When the reaction Ru(C6H6)(chd)(g) + 2 H2(g) → Ru(s) + C6H6(g) + 3 C2H4(g) (chd: 1,3-cyclohexadiene) is calculated with RPBE//rev-vdW-DF2 (remark: this method missed its lab check, putting depositions too far uphill), the reaction energy (electronic) is -1.06 eV, the Gibbs free energy change at 200 °C for gaseous reactants and products each at 1 bar is -2.06 eV, the Gibbs free energy change at 300 °C for gaseous reactants and products each at 1 bar is -2.31 eV and the Gibbs free energy change at 400 °C for gaseous reactants and products each at 1 bar is -2.55 eV.
We ran ωB97M-V/SMD//B3LYP-D4 on the aqueous oxidation of the Ge-H bond of GeH(GeH3)(OH)-H (a cluster model of germanium) by H2O2 (3 further explicit waters, etchant at 1 mol/L, one-step oxidation) (remark: this method missed its lab check; probably too high, as this functional overestimates saddles with a long O-O bond) and found that its activation free energy ΔG‡ with respect to the isolated reactants for Ge–H/O–O cleavage and Ge–O/H–O formation with 4 H transferred at 25 °C is 159.7 kJ/mol.
When polar orthorhombic (Pca21) ZrO2 with Er on 6.25% of the cation sites and compensating vacancies on 1.56% of the O sites ((001) film at +2% biaxial strain, one quasi-random Zr30Er2O63 cell) is calculated with r2SCAN+rVV10 (remark: not checked against measurements), the tr(ε^S)/3 (static, relative) is 27.5, the static dielectric constant normal to the film at fixed strain is 29.7, the mean optical dielectric constant is 4.97, the static k value along the long a-axis at fixed strain is 22.2, the static dielectric tensor component ε22 at constant strain is 30.5 and the εcc(0) at fixed strain, c being the polar axis is 29.7.
When Au self-diffusion along the Σ9 (221)[1-10] symmetric tilt grain boundary in fcc Au is calculated with r2SCAN (remark: this method missed its lab check), the Au vacancy migration energy along [1-10] is 0.30 eV, the Au vacancy migration energy along [11-4] is 0.40 eV, the activation energy for Au self-interstitial migration along [1-10] is 0.32 eV and the activation energy for Au self-interstitial migration along [11-4] is 0.37 eV.
We ran HSE06 ΔSCF on r2SCAN geometries on an O atom (neighbours Zn at 1.86 Å (which has 4 O), Zn at 1.90 Å (4 O), Zn at 1.92 Å (4 O)) in amorphous multicomponent oxide with In, Ga and Zn cations in a mole ratio of 1:3:6 (defect-free, quenched sample 1) (remark: not checked against measurements; a learned potential made the glass) and found that its O 1s core-level shift (CLS) from the mean O binding energy in the pristine film is -0.75 eV.
We ran rev-vdW-DF2//r2SCAN+rVV10 on the etch step *HfCl2 + HCl(g) → *HfCl2-Cl + H (on 1 O) (HCl splitting its H-Cl bond) on chlorinated (-111) surface of monoclinic HfO2, with 2.3 terminal and 6.9 bridging Cl per nm² (at a site where one Hf atom starts bonded to O at 1.98, O at 2.03, O at 2.06, O at 2.17, O at 2.31, Cl at 2.42, Cl at 2.73 Å, 1.31 nm² cell) (remark: not checked against measurements; includes the strain of a crowded layer) and found that its activation energy Ea, referenced to the adsorbed state is 2.20 eV, its ETS relative to the separated reactants is 1.94 eV, its energy barrier for the back reaction is 0.09 eV and its max_(i<j) (Ej − Ei) along the reaction path is 2.20 eV.
When the reaction Si-O + H2 → Si-H + H-O of one molecule with one Si-O bond in porous low-k organosilicate glass (SiCOH) with two methyl groups per three Si atoms (simulated as Si27C18O45H54) (at one 1.64 Å bond picked for a low transition state and for a low product, with the attacked Si bonded to 3 O and 1 C, and the leaving O to 2 Si at an angle of 128° to the bond) is calculated with rev-vdW-DF2 on r2SCAN+rVV10 geometries (remark: the same calculation in r2SCAN+rVV10 missed its lab check on reaction energies; the glass is a bond-switching model), the ΔEr with respect to the isolated gas molecule and the empty glass host (exothermic if < 0) is 0.90 eV.
When a freestanding anatase (I41/amd) TiO2 (112) slab with 10 cation layers (bare) is calculated with LDA on r2SCAN+rVV10 geometries (remark: not checked against measurements), the surface energy per unit area (mean of both faces) is 1.09 J m⁻² and the absolute vacuum-level difference between the two surfaces is 0.01 eV.
We ran transition-state theory on rev-vdW-DF2//r2SCAN+rVV10 on tetrakis(dimethylamido)hafnium adsorbed on amorphous Si2N2O surface terminated with 1.7 NH2, 3.4 OH and 3.4 NH groups per nm² (1.18 nm² cell) (remark: not checked against measurements; crowded by its periodic images; one patch of a glass that a learned potential made; the adsorbed molecule has a nearly broken bond; the slab has a lower form) and found that its log10[k_des,mol (s⁻¹)] at 150 °C is 12.9.
When (Zn, Hf)-codoped w-Al0.75Sc0.25N with Zn on 4.17% and Hf on 4.17% of cation sites (stress-free, one quasi-random Al32Sc12Hf2Zn2N48 cell) is calculated with HSE06 (remark: the same calculation in r2SCAN+rVV10 missed its lab check), the electromechanical coupling coefficient k_t² is 17.8 %.
We ran r2SCAN+rVV10 on the reaction Ru(EtCp)2 → C14H17Ru* + H* (by C-H scission; Ru(EtCp)2 = bis(ethylcyclopentadienyl)ruthenium) at a full inhibitor layer of trimethoxy(propyl)silane (bound by Si(nPr)(OMe)3 → SiC5H13O2* + CH2O* + ½ H2; 2.0 per nm²), less one molecule per cell, on clean Mo(110) (1.54 nm² cell) (remark: not checked against measurements) and found that its apparent activation energy relative to the separated reactants is -1.73 eV, its activation energy Ea referenced to the adsorbed state is 0.03 eV, its ΔETS, inhibited minus uninhibited surface, each at its best site is 1.36 eV and its reaction energy from the separated reactants to the adsorbed products is -2.93 eV.
When a Ga atom (bonded to 5 O; 3.89 Å from the defect) at an O vacancy holding one H (charge -1; as H on metal; the missing O was bonded to 2 Ga and 2 Zn; nearest metals Ga at 1.4 Å, Ga at 1.7 Å, Ga at 2.1 Å, Ga at 3.0 Å and Ga at 3.6 Å) in amorphous oxide of Ga and Zn in the atomic ratio 5:1 is calculated with r2SCAN (remark: such values missed their lab check; a learned potential made the glass; metals trap two of the electrons, and in HSE06 such forms are almost never as stable as charge +1), the NQCC C_Q for Ga-71 is 13.6 MHz and the electric-field-gradient (EFG) asymmetry η is 0.74.
We ran r2SCAN on a Ga atom (bonded to 4 O; 3.72 Å from the defect) at an O vacancy holding one H (charge +1; as H on metal; the missing O was bonded to 2 Ga and 2 Zn; nearest metals Zn at 1.7 Å, Ga at 1.7 Å, Ga at 2.3 Å, Zn at 2.6 Å and Zn at 3.6 Å) in a-InGaZnO4 (remark: not checked against measurements; a learned potential made the glass; without the cell's charged background, about 0.2 eV higher per unit of positive charge; with the core hole its sign may differ) and found that its Ga 1s binding energy shift without final-state effects, relative to the Ga average in the defect-free film is 0.44 eV and its ΔEB(Ga 1s, initial state) with respect to the same site in the defect-free cell is 0.16 eV.
When Mo(NtBu)2(NMe2)2 adsorbed on amorphous SiO2 with 4.1 OH per nm² (coverage 0.34 per nm², intact) is calculated with HSE06-D3//r2SCAN+rVV10 (remark: the same calculation in r2SCAN+rVV10 missed its lab check; one small patch, and a learned potential made the glass; the surface is metastable, as it has a lower form; at best metastable, as a reacted form is lower in r2SCAN+rVV10), the adsorption energy (negative if bound) is -1.38 eV.
We ran r2SCAN on an O atom (bonded to 3 Ga; 2.68 Å from the defect) at interstitial H (charge +1; as a hydroxyl; nearest metals Ga at 2.4 Å, Ga at 2.5 Å, Ga at 2.7 Å, Ga at 3.1 Å and Ga at 3.3 Å) in a-Ga2O3 (remark: not checked against measurements; a learned potential made the glass; includes a lasting rearrangement of the glass; without the cell's charged background, about 0.2 eV higher per unit of positive charge; with the core hole its sign may differ) and found that its O 1s binding energy shift without final-state effects, relative to the O average in the defect-free film is -0.24 eV and its ΔEB(O 1s, initial state) with respect to the same site in the defect-free cell is -0.11 eV.
We ran r2SCAN-D4//PBE0-D3(BJ) on the gas-phase reaction Ir(dmae)3 → Ir(dmae)2 + dmae (dmae: 2-dimethylaminoethoxo) (remark: not checked against measurements; the functionals disagree widely) and found that its DH_298 (bond dissociation enthalpy) is 182.6 kJ/mol.